{"compound": "Si(001) 2×1 surface, H-terminated away from the reaction site, with one C atom immediately beneath the site", "system": "reaction SiH2Cl2(g) → SiH2Cl* + Cl* (dissociative adsorption) at the two atoms of one dimer (bare Si and bare Si), in-plane supercell area 2.36 nm²", "method": "transition-state theory on RPBE//r2SCAN+rVV10", "remark": "r2SCAN+rVV10 missed its lab check on barriers", "log10 of the reaction rate per free site in s⁻¹ from the gas at 1 Torr and 400 °C": -1.0, "log10 of the reaction rate per free site in s⁻¹ from the gas at 1 Torr and 600 °C": -0.5, "log10 of the reaction rate per free site in s⁻¹ from the gas at 1 Torr and 800 °C": -0.1, "log10 of the reaction rate per free site in s⁻¹ from the gas at 1 Torr and 1000 °C": 0.2}
{"compound": "reaction Mo(CH2CHCH2)Cp(CO)2* + H* → Mo(CH2CHCH2)(CO)2* + CpH* on Mo(110)", "method": "RPBE//rev-vdW-DF2", "remark": "only an estimate, as no saddle converged", "ETS − EIS, with the reactants adsorbed separately as the initial state [eV]": 2.87}
{"compound": "polar orthorhombic (Pca21) ZrO2 with Si on 6.25% of the cation sites", "system": "(001) film at -2% biaxial strain, one quasi-random Zr30Si2O64 cell, lowest unconstrained path found for polarization reversal in 32 formula units", "method": "r2SCAN meta-GGA", "remark": "not checked against measurements; the path passes a structure below both polar states", "energy barrier for polarization reversal [meV per formula unit]": 3.2}
{"compound": "low-k organosilicate glass (SiCOH) with a 1:3 CH3:Si ratio (Si30C10O55H30 supercell)", "system": "one Ne atom, lowest-energy interstitial site of one cell, centre 2.57 Å from the nearest pristine host atom, shortest contact with the host Ne···H 2.65 Å, static configuration", "method": "r2SCAN+rVV10", "remark": "the glass is a bond-switching model", "atoms-in-molecules (AIM) charge on neon [e]": -0.02, "displacement of the most displaced atom of the amorphous host [Å]": 0.09, "glass strain energy [eV]": 0.00}
{"compound": "InGaZnO4 in the amorphous phase", "system": "Zn atom (bonded to 5 O; 3.49 Å from the defect) at an O vacancy (charge 0; the missing O was bonded to 1 In, 2 Ga and 1 Zn; nearest metals In at 1.6 Å, Zn at 2.0 Å, Ga at 2.3 Å, Ga at 2.5 Å and Ga at 2.8 Å)", "method": "LAK on r2SCAN geometries", "remark": "such values missed their lab check; a learned potential made the glass", "⁶⁷Zn quadrupolar coupling constant C_Q [MHz]": -17.8}
{"compound": "surface reaction CH3NCH2* → CH3NCH* + H* on the Si-terminated MnP-type RhSi(011) surface (axes b < a < c)", "method": "optB88-vdW//rev-vdW-DF2", "remark": "the same calculation in rev-vdW-DF2 missed its lab check", "transition-state energy relative to the adsorbed reactant [eV]": 0.70, "saddle-point energy with respect to the gaseous reactant [eV]": -0.80}
{"compound": "hafnium nitride (HfN)", "space_group": "#225", "system": "cobalt diffusing by the vacancy mechanism, N-substitutional, in a pair with V_N, rich limits at Δμi = 0 or zero vacancy formation energy, whichever is reached first, without other compounds", "method": "PBEsol on r2SCAN geometries", "remark": "the same calculation in r2SCAN missed its lab check; diffusion in real samples may be far faster", "activation energy for diffusion including vacancy formation in the hafnium-rich limit [eV]": 2.84, "activation energy for diffusion including vacancy formation in the nitrogen-rich limit [eV]": 4.74}
{"compound": "zinc-blende GeSi", "space_group": "#216", "system": "complex of hydrogen in an interstitial position and a substitutional boron impurity at the germanium site, ordered alloy, ground-state structure in each charge state", "method": "HSE06 hybrid DFT", "remark": "not checked against measurements", "hydrostatic strain-induced shift in formation energy for charge state q = 0 at ΔV/V = -1.5% [meV]": -83, "hydrostatic strain-induced shift in formation energy for charge state q = 0 at ΔV/V = +1.5% [meV]": 79, "E_f(ε) − E_f(0) for charge state q = 0, biaxial strain ε = -2% in the (001) plane, most favorable orientation [meV]": -146, "E_f(ε) − E_f(0) for charge state q = 0, biaxial strain ε = +2% in the (001) plane, most favorable orientation [meV]": 133, "ΔE_form (-1% strain, uniaxial stress ∥ [110], q = 0, most stable orientation) [meV]": -55, "ΔE_form (+1% strain, uniaxial stress ∥ [110], q = 0, most stable orientation) [meV]": 11}
{"compound": "Si(100)-(2×1), with one H on each dimer atom", "system": "surface Si atom (bonded to 3 Si, and to C of the adsorbate; 0.1 Å below the adsorbate-free surface's top heavy atom) beside reacted CF2 (turned into CHF2 (with H from the slab, on Si)), coverage 0.85 per nm²", "method": "r2SCAN ΔSCF on r2SCAN+rVV10 geometries", "remark": "other products may be lower", "binding energy Eb of the silicon 2p3/2 level with respect to the vacuum level of the surface without adsorbates (calibrated to one measured line) [eV]": 104.20, "ΔBE(Si 2p3/2) vs. the substrate peak [eV]": 0.35, "initial-state contribution to the Si 2p3/2 core-level shift relative to the substrate peak [eV]": 0.10, "relaxation contribution to the Si 2p3/2 chemical shift with respect to the substrate peak [eV]": 0.25}
{"compound": "methylated a-SiO2 slab modeling SiOCH, bearing 2.8 Si-CH3 groups and 1.4 OH groups per nm²", "system": "HfCl4 adsorbed on a full inhibitor layer of (dimethylamino)trimethylsilane (bound by SiMe3(NMe2) + H* → SiC3H9* + C2H7N; 0.7 per nm²), in-plane cell area 1.45 nm²", "method": "rev-vdW-DF2//r2SCAN+rVV10", "remark": "not checked against measurements; one patch of a glass that a learned potential made; the slab may have a lower form", "adsorption energy of the intact molecule, negative when bound [eV]": -0.41}
{"compound": "0.25 ML O(hcp)/Ru(0001)-(2×2)", "system": "surface O atom (bonded to H and 2 Ru; 0.5 Å above the adsorbate-free surface's top heavy atom) beside the adsorbed product of the step H2S → SH* + H* (H2S dissociates at a bond to H), adsorption density 0.99 nm⁻²", "method": "r2SCAN ΔSCF on r2SCAN+rVV10 geometries", "remark": "the product may have lower forms", "oxygen 1s electron binding energy below the Fermi level after calibration against a single experimental peak [eV]": 530.62}
{"compound": "a-HfO2 with a surface OH coverage of 6.7 per nm²", "system": "tricarbonyl(trimethylenemethane)ruthenium adsorbed on a full inhibitor layer of acetic acid (bound by AcOH + OH* → C2H3O2* + H2O; 6.7 per nm²), less one molecule per cell,, surface cell area 1.19 nm², p = 10 Pa", "method": "transition-state theory on ωB97M-V//r2SCAN+rVV10", "remark": "not checked against measurements; one patch of a glass that a learned potential made; with estimated vibrations", "log10 θeq of the intact molecule at 250 °C, neglecting reactions": -9.1}
{"compound": "β-Si3N4 (0001) with surface densities of 6.0 nm⁻² for NH2 and 6.0 nm⁻² for NH", "system": "intact adsorbed Br2, adsorption density 0.67 nm⁻²", "method": "r2SCAN on r2SCAN+rVV10 geometries", "adsorbate-induced vacuum level shift relative to the adsorbate-free surface [eV]": 0.85}
{"compound": "Ir_Si in TiSi2(111) (C54 phase, Si termination, depth 3.1 Å)", "system": "axis convention a < b < c", "method": "r2SCAN+rVV10 on rescaled rev-vdW-DF2 geometries", "remark": "the same calculation in rev-vdW-DF2 missed its lab check on pure metals; the clean surface is partly reconstructed", "E_sub (Ir replacing Si, solid Ir and Si as references) [eV]": 0.18, "segregation energy relative to the equivalent site 4.4 Å below the surface (negative if this site is favored) [eV]": -0.32}
{"compound": "amorphous oxide of In and Zn in the atomic ratio 1:2", "system": "In atom (with a share of the trapped electrons; neighbours O at 2.15, 2.21, 2.24 and 2.62 Å; nearest metal Zn at 2.62 Å; 3.01 Å from the defect) at interstitial H (charge -1; as a hydroxyl; nearest metals Zn at 2.3 Å, Zn at 2.6 Å, Zn at 2.6 Å, Zn at 2.6 Å and Zn at 2.7 Å)", "method": "r2SCAN meta-GGA", "remark": "not checked against measurements; a learned potential made the glass; it may ionize in a larger cell; metals trap two of the electrons, and in HSE06 such forms are almost never as stable as charge +1; without the cell's charged background, about 0.2 eV higher per unit of positive charge; with the core hole its sign may differ", "initial-state ΔBE(In 1s) vs. the In mean in the defect-free film [eV]": 0.39, "ΔEB(In 1s, initial state) with respect to the same site in the defect-free cell [eV]": 0.12}
{"compound": "adsorbed SiHCl2 on Si-terminated Mo3Si(110)", "method": "r2SCAN+rVV10//rev-vdW-DF2", "remark": "the same calculation in rev-vdW-DF2 missed its lab check", "energy of formation from HCl(g), SiH4(g) and H2(g) [eV]": -2.90}
{"compound": "bare Ir(111)", "system": "surface Ir atom (bonded to 9 Ir, and to Si of the adsorbate; 0.1 Å above the adsorbate-free surface's top heavy atom) beside reacted trisilylamine (split into H3NSi3 (on Ir) and 6 × H (on Ir)), coverage 0.98 per nm²", "method": "RPBE ΔSCF on r2SCAN+rVV10 geometries", "remark": "its lab check passed, but had no case like this; other products may be lower", "iridium 4f7/2 electron binding energy below the Fermi level after calibration against a single experimental peak [eV]": 60.46, "ΔBE(Ir 4f7/2) vs. the substrate peak [eV]": -0.35}
{"compound": "α-Al2O3 (0001) (hydroxylated, bridging OH: 15.3 nm⁻²)", "system": "surface Al atom (bonded to 5 O; 1.4 Å below the adsorbate-free surface's top heavy atom) beside intact adsorbed BCl3, adsorption density 0.73 nm⁻²", "method": "r2SCAN on r2SCAN+rVV10 geometries", "remark": "a bond of the surface opens", "Q_Bader of Al (ground state) [e]": 2.50, "atoms-in-molecules (AIM) charge on Al with the core vacancy present and its charge counted [e]": 2.96}
{"compound": "O2_S in free-standing monolayer 1T-ZrS2", "method": "dielectric-dependent range-separated hybrid r2SCAN", "remark": "the defect holds the carrier little better than the perfect sheet does; the same atoms are lower as another defect; one charge is never the lowest in HSE06 (negative U); such values missed their lab check", "(+/0) charge transition level above the VBM [eV]": 0.18, "(+/0) charge transition level below the CBM [eV]": 2.68, "defect level ε(+1/0) with respect to the vacuum level [eV]": -7.33}
{"compound": "gas-phase reaction MoCl3 → MoCl2 + Cl", "method": "r2SCAN-D4//PBE0-D3(BJ)", "molar reaction enthalpy at 298 K [kJ mol⁻¹]": 393.8}
{"compound": "the reaction Si3H8* → SiH3SiH2* + SiH3* on Si-terminated ZrSi2(021) (axes c < a < b)", "method": "harmonic transition-state theory on RPBE//rev-vdW-DF2", "remark": "the saddle is mainly another motion than the bond's breaking", "log10 of the site-normalized backward rate constant in s⁻¹ at unit coverages, 300 °C": -2.5, "log₁₀ of the surface reaction probability per collision from the gas phase at 300 °C": -11.0}
{"compound": "amorphous oxide of Ga and Zn in the atomic ratio 5:1", "system": "O atom (of a hydroxyl; neighbours Ga at 1.96 Å (which has 5 O), Ga at 1.98 Å (5 O); H at 0.969 Å; 0.97 Å from the defect) at interstitial H (charge -1; as a hydroxyl; nearest metals Ga at 2.3 Å, Ga at 2.4 Å, Ga at 2.4 Å, Ga at 2.9 Å and Ga at 3.0 Å)", "method": "HSE06 ΔSCF on r2SCAN geometries", "remark": "a learned potential made the glass; metals trap two of the electrons, and in HSE06 such forms are almost never as stable as charge +1; without the cell's charged background, about 0.2 eV higher per unit of positive charge", "EB(O 1s) − ⟨EB(O 1s, defect-free film)⟩ [eV]": 0.38}
{"compound": "bulk solid BaF2", "space_group": "Fm-3m", "system": "etch reaction BaF2(s) + 2 PEt3(g) → BaF2(PEt3)2(g)", "method": "r2SCAN+rVV10", "net reaction energy per atom removed [eV]": 2.74}
{"compound": "gas-phase dissociative ionization e⁻ + Rh(MeCp) → Rh⁺ + MeCp + 2 e⁻", "method": "ωB97M-V//ωB97X-D3(BJ)", "remark": "not checked against measurements; unsure, as CCSD(T) disagrees; an atom's spin-orbit lowering may be too small", "thermochemical threshold at 0 K [eV]": 10.30}